Calculated properties

| formula | system | functional | remark | result |
|---|---|---|---|---|
| Pt on Si's site near the interface of SiO2 on Si(001) (model 3) | 3.4 Å into the Si from interface 1 | HISS | one site in one model; one charge is only metastable | thermodynamic charge-state transition energy (+1/0) from the top of the silicon valence band -0.04 eV; thermodynamic charge-state transition energy (-1/-2) from the top of the silicon valence band 1.65 eV |
| a Si dangling bond (backed by two Si and one O) with added O near the interface of HfO2/SiO2 on Si(001) | 0.6 Å into the Si from interface 1, the upper (001) face of Si against SiO2 | TASK | one site in one model; a lower structure may be missing; the passivant also bonds to other atoms; the defect moves or rebonds away from this site; the same calculation in HSE06 missed its lab check | thermodynamic charge-state transition energy (+1/-1) from the top of the silicon valence band 0.63 eV |
| near-interfacial B_Si defect with H incorporated in Si$_{4}$O$_{5}$N$_{2}$-on-Si(001) | Si side of interface 1, d = 7.7 Å | HSE | one site in one model; one charge is only metastable; this method missed its lab check | thermodynamic charge-state transition energy (0/-1) from the top of the silicon valence band 1.35 eV |